| compound | symmetry | theory | remark | ΔH_mix relative to Fr₂NbSeCl₅ (I4mm) and Fr₂NbSeI₅ (I4mm) [meV/atom] |
|---|---|---|---|---|
| Fr₂NbSeICl₄ | I4mm | HSE06 | doubtful: it includes the strain energy of another functional's geometry | -3.772 |